Calculated properties

Calculations on an N atom (bonded to 2 H and N, and to Zr of the surface) of intact adsorbed N2H4 on hydroxylated monoclinic ZrO2 (-111) facet with 4.5 μ-OH groups per nm² (coverage 0.75 per nm²) with r²SCAN+rVV10 yield a min. N-H bond distance of 1.01 Å, a maximum bond distance r_max(N–H) of 1.02 Å, a N–N bond length of 1.44 Å, a distance from adsorbate N to the bonded surface Zr atom of 2.41 Å and a z − z(top heavy atom of the adsorbate-free surface) of 0.8 Å.

Calculations on an N atom (bonded to 2 H and C, and to Hf of the surface; donating an H bond to O) of intact adsorbed tBuNH2 on HfO2(-111) (monoclinic, hydroxylated, 2.3 terminal OH nm⁻² + 2.3 bridging OH nm⁻²) (coverage 0.76 per nm²) with r²SCAN+rVV10 yield a min. N-H bond distance of 1.02 Å, a maximum bond distance r_max(N–H) of 1.03 Å, a nitrogen–carbon bond length of 1.50 Å, a distance from adsorbate N to the bonded surface Hf atom of 2.41 Å, a d(H···O) of the donated H-bond of 1.88 Å and a z − z(top heavy atom of the adsorbate-free surface) of 0.5 Å.